DFT results

crystal	symmetry	system	method	remark	result
interstitial Ni in fluorinated silica glass (SiOF) containing 7% F	-	total charge 0, sample mean over the set of cells	DD-PBE0 on r²SCAN geometries	not checked against measurements; the glass is a bond-switching model; an electronic state is unsure	ΔE‡ for 10 Å migration from the lowest-energy site 1.05 eV
RhAl	Pm-3m	Sb on Al's site, rich limits set by the pure elements or spontaneous vacancies, ignoring other compounds	DFT-r2SCAN	not checked against measurements	dissolution energy of Sb from bulk Sb (Rh-rich) 1.30 eV; dissolution energy of Sb from bulk Sb (Al-rich) 3.08 eV